Simulation summary

BiCu3S3 (P2_12_12_1, No. 19), element: Cu, temperature: 600, vacancies: 4; PET-MAD corrected by r2SCAN, by classical dynamics; log10 of the Cu tracer diffusion coefficient (or its upper bound) at 600 K with 4% Cu vacancies, from MD with a DFT-corrected potential: -5.65 cm²/s; log₁₀ Cu-ion conductivity (or upper bound) at 600 K with 4% Cu vacancies from MD with a DFT-corrected potential: -0.50 S/cm; activation energy of copper self-diffusion with 4% vacancies on the copper sublattice from molecular dynamics with a DFT-corrected interatomic potential: 0.30 eV